BLYP predicts that Ag3 In3 Mg2 (space group P-6m2) has a density of states within about 0.2 eV of the Fermi level of 0.319 states/eV per atom.
WC gives C4 Hf2 Mo1 Ti1 (space group C2/m) (-1.5% uniaxial strain along [010]) a density of states within about 0.2 eV of the Fermi level of 0.350 states/eV per atom.
DFT-r2SCAN predicts that Al5 Pt1 Ti2 (space group P2) has a density of states within about 0.2 eV of the Fermi level of 0.521 states/eV per atom.
DFT-r2SCAN predicts that FeB-type TiSi (space group Pnma) (-1% uniaxial strain along [100]) has a density of states within about 0.2 eV of the Fermi level of 0.277 states/eV per atom.
DFT-r2SCAN predicts that Ru2NiSi6 (space group Immm) (on the lattice of Co2NiSi6) has a density of states within about 0.2 eV of the Fermi level of 0.264 states/eV per atom.
revPBE+D3 gives ordered In0.5Ga0.5Te (space group R-3m) a density of states within about 0.2 eV of the Fermi level of 0.428 states/eV per atom and a mean Fermi velocity of 9.141 10⁵ m/s.
DFT-r2SCAN predicts that rock-salt zirconium nitride (space group Fm-3m) (+3% biaxial strain in the (001) plane, other dimensions held) has a density of states within about 0.2 eV of the Fermi level of 0.347 states/eV per atom, a mean Fermi velocity of 9.768 10⁵ m/s, an energy relative to the unstrained cell of 41.03 meV/atom and a mean in-plane stress, positive in tension of 16.60 GPa.
DFT-PBE gives Re1 Se3 Ta1 Te1 (space group P3m1) a density of states within about 0.2 eV of the Fermi level of 0.807 states/eV per atom and a largest spin moment on one atom of 0.000 μB.
DFT-r2SCAN predicts that Ti2InC MAX phase has a density of states within about 0.2 eV of the Fermi level of 0.284 states/eV per atom.
DFT-PBEsol gives Co1 Fe1 Ni1 Pd1 (space group Pmmm) a density of states within about 0.2 eV of the Fermi level of 0.746 states/eV per atom, a mean Fermi velocity of 3.537 10⁵ m/s, a spin polarisation near the Fermi level of -57.94 % and a largest spin moment on one atom of 2.835 μB.
LAK predicts that Ni1 Zn1 (space group R-3m) has a density of states within about 0.2 eV of the Fermi level of 0.742 states/eV per atom, a mean Fermi velocity of 4.355 10⁵ m/s and an energy relative to the P4/mmm structure of 132.3 meV/atom.
DFT-PBE gives a sheet of TiSe2 a density of states within about 0.2 eV of the Fermi level of 0.303 states/eV per atom.
DFT-PBEsol gives Al1 Li2 Pd1 (space group F-43m) a density of states within about 0.2 eV of the Fermi level of 0.365 states/eV per atom, a mean Fermi velocity of 8.567 10⁵ m/s, a Drude plasma energy (mean over directions) of 7.439 eV and a resistivity times mean free path, ρλ (mean over directions) of 8.206 10⁻¹⁶ Ω m².
DFT-r2SCAN gives ordered PtGe0.5Si0.5 (space group P2_1/m) a density of states within about 0.2 eV of the Fermi level of 0.231 states/eV per atom.
WC gives Ge1 Si1 W1 (space group Cmcm) (+0.8% uniaxial strain along [100]) (remark: doubtful) a density of states within about 0.2 eV of the Fermi level of 0.150 states/eV per atom.
DFT-PBEsol predicts that Ag1 Pt2 Zn1 (space group P4/mmm) (-1% biaxial strain in the (001) plane) (remark: doubtful) has a density of states within about 0.2 eV of the Fermi level of 0.522 states/eV per atom, a mean Fermi velocity of 5.173 10⁵ m/s and an energy relative to the unstrained cell of 2.215 meV/atom.